compound; symmetry; case; functional; remark; result
magnesium aluminate; Cmcm; As replacing O (As_O) (next to 4 Al), 1 in 40; vdW-DF-cx; -; "total spin magnetic moment of the cell 1 Bohr magnetons; maximum local spin moment 0.361 Bohr magnetons"
ordered Ga₀.₅Al₀.₅BP₂; Cm; neutral B vacancy defect (v_B) (site 1 of 2), 32-atom cell; BLYP; doubtful; "total spin magnetic moment of the cell 0.492 Bohr magnetons; maximum local spin moment 0.295 Bohr magnetons"
NbVO5; Pnma; Hf substituting for Nb, 1 in 4; SCAN+rVV10; doubtful; "total spin magnetic moment of the cell 0.500 Bohr magnetons; maximum local spin moment 0.251 Bohr magnetons"
Ni₅Si; Cmmm; neutral Ni vacancy defect (v_Ni) (site 3 of 3), 36-atom cell; hybrid DFT (HSE06); doubtful; total spin magnetic moment of the cell 18.08 Bohr magnetons
MgHgZnS₃; P3m1; Sb replacing Hg (Sb_Hg) (site 2 of 2), 1 in 6; vdW-DF2; doubtful: the moment doesn't fit the electron count, so bands are partly filled on this k-mesh; "total spin magnetic moment of the cell 0.768 Bohr magnetons; maximum local spin moment 0.086 Bohr magnetons"
Cd4MnSe4Te; I-4; neutral Te-on-Se antisite, 30-atom cell; vdW-DF2; -; "total spin magnetic moment of the cell 15 Bohr magnetons; maximum local spin moment 4.205 Bohr magnetons"
Ba2HgS3; Pnma; P substituting for S (site 3 of 3), 4.17% P; DFT (PBEsol); -; "total spin magnetic moment of the cell 1 Bohr magnetons; maximum local spin moment 0.389 Bohr magnetons"
BaThP2O8; C2/c; neutral Th vacancy, 48-atom cell; DFT (PBEsol); -; "total spin magnetic moment of the cell 4 Bohr magnetons; maximum local spin moment 0.292 Bohr magnetons"
MgMoF₆; C2/m; O replacing F (O_F) (site 1 of 2), 1 in 24; r2SCAN+D3(BJ); -; "total spin magnetic moment of the cell 7 Bohr magnetons; maximum local spin moment 1.261 Bohr magnetons"
Hg3S2F2; I213; O substituting for F, 12.5% O; LDA+SOC; -; "total spin magnetic moment of the cell 0.991 Bohr magnetons; maximum local spin moment 0.402 Bohr magnetons; magnitude of the largest atomic orbital magnetic moment 0.116 Bohr magnetons"
Sr2CoNbO6; Fm-3m; As substituting for O, 1 in 24; DFT (PBEsol); doubtful: the moment doesn't fit the electron count, so bands are partly filled on this k-mesh; "total spin magnetic moment of the cell 7.37 Bohr magnetons; maximum local spin moment 2.659 Bohr magnetons"
kesterite Cu₂ZnGeTe₄; -; Co replacing Cu (Co_Cu) (site 2 of 2), 1 in 10; r2SCAN+rVV10; doubtful: the moment doesn't fit the electron count, so bands are partly filled on this k-mesh; "total spin magnetic moment of the cell 2.121 Bohr magnetons; maximum local spin moment 2.044 Bohr magnetons"
1T-vanadium ditelluride; -; Ta replacing vanadium (Ta_V), 1 in 9; HISS; doubtful; total spin magnetic moment of the cell 14.61 Bohr magnetons
Be₂Zn₅S₄Se₃; R3m; Bi replacing Se (Bi_Se) (site 1 of 3), 1 in 9; DFT (r2SCAN); doubtful: the moment doesn't fit the electron count, so bands are partly filled on this k-mesh; "total spin magnetic moment of the cell 0.750 Bohr magnetons; maximum local spin moment 0.133 Bohr magnetons"
rhombohedral chromium(III) chloride; R3̄; Cd replacing Cr (Cd_Cr), 1 in 8; DFT (LDA); -; "total spin magnetic moment of the cell 20 Bohr magnetons; maximum local spin moment 2.669 Bohr magnetons"
PdPbF₆; R3̄m; neutral H in an interstitial position (Hᵢ), 32-atom cell; DFT (PBEsol); -; "total spin magnetic moment of the cell 1 Bohr magnetons; maximum local spin moment 0.573 Bohr magnetons"
tetragonal lanthanum vanadate; -; W replacing vanadium (W_V), 25% W; TASK; -; "total spin magnetic moment of the cell 1 Bohr magnetons; maximum local spin moment 0.329 Bohr magnetons"
zincblende gallium nitride; -; Te replacing Ga (Te_Ga), 1 in 16; DFT (r2SCAN); doubtful: the moment doesn't fit the electron count, so bands are partly filled on this k-mesh; "total spin magnetic moment of the cell 0.704 Bohr magnetons; maximum local spin moment 0.112 Bohr magnetons"
HfSn2S6; P-3m1; neutral Hf vacancy, 36-atom cell; r2SCAN+D3(BJ); doubtful: the moment doesn't fit the electron count, so bands are partly filled on this k-mesh; "total spin magnetic moment of the cell 0.890 Bohr magnetons; maximum local spin moment 0.119 Bohr magnetons"
BaPb2S3; P-3m1; neutral Pb-on-S antisite (next to 6 Pb), 24-atom cell; DFT (PBEsol); doubtful: the moment doesn't fit the electron count, so bands are partly filled on this k-mesh; "total spin magnetic moment of the cell 1.667 Bohr magnetons; maximum local spin moment 0.201 Bohr magnetons"
BaOsF₆; R3̄m; Pb replacing Ba (Pb_Ba), 1 in 4; r2SCAN+rVV10; -; "total spin magnetic moment of the cell 8 Bohr magnetons; maximum local spin moment 1.208 Bohr magnetons"
In3AlN4; P3m1; Sn substituting for Al (site 2 of 2), 25% Sn; DFT (LDA); doubtful; "total spin magnetic moment of the cell 0.000 Bohr magnetons; maximum local spin moment 0.000 Bohr magnetons"
Sr₂Bi₂O₅; P2₁/m; Zr replacing Bi (Zr_Bi) (site 1 of 2), 1 in 8; DFT (PBEsol); doubtful; "total spin magnetic moment of the cell 0.332 Bohr magnetons; maximum local spin moment 0.007 Bohr magnetons"
hafnium trisulfide; P2₁/m; Sb replacing S (Sb_S) (site 3 of 3), 1 in 24; DFT (PBEsol); doubtful: the moment doesn't fit the electron count, so bands are partly filled on this k-mesh; "total spin magnetic moment of the cell 0.556 Bohr magnetons; maximum local spin moment 0.234 Bohr magnetons"
CaP₂O₄H₄; C2/c; neutral P vacancy defect (v_P), 44-atom cell; vdW-DF-C09; -; "total spin magnetic moment of the cell 1 Bohr magnetons; maximum local spin moment 0.484 Bohr magnetons"
4H-BaCrO₃; -; neutral O vacancy defect (v_O) (site 2 of 2), 40-atom cell; hybrid DFT (HSE06); not the ground state; "total spin magnetic moment of the cell 18 Bohr magnetons; maximum local spin moment 2.388 Bohr magnetons"
Ti₄CrC₂N₃; R3m; S replacing N (S_N) (site 1 of 3), 1 in 12; DFT (PBEsol); doubtful; total spin magnetic moment of the cell 4.44 Bohr magnetons
Ca₅VO₆; C2/m; neutral Ca vacancy defect (Va_Ca) (site 1 of 3), 36-atom cell; r2SCAN+D3(BJ); not the ground state; "total spin magnetic moment of the cell 7 Bohr magnetons; maximum local spin moment 2.018 Bohr magnetons"
In6AlPAs6; Imm2; neutral P interstitial, 28-atom cell; hybrid DFT (HSE06); doubtful; "total spin magnetic moment of the cell 0.000 Bohr magnetons; maximum local spin moment 0.000 Bohr magnetons"
Sc4HfTiO10; Cm; neutral Ti-on-Sc antisite (site 2 of 4), 48-atom cell; r2SCAN+D3(BJ); -; "total spin magnetic moment of the cell 1 Bohr magnetons; maximum local spin moment 0.448 Bohr magnetons"
CsMg4SbBi2; P4/mmm; neutral Bi interstitial, 32-atom cell; B3LYP; -; "total spin magnetic moment of the cell 1 Bohr magnetons; maximum local spin moment 0.145 Bohr magnetons"
Co₄NiCu; R3; Al replacing Co (Al_Co) (next to 6 Co, 3 Cu and 3 Ni), 1 in 16; DFT (r2SCAN); doubtful; total spin magnetic moment of the cell 29.4 Bohr magnetons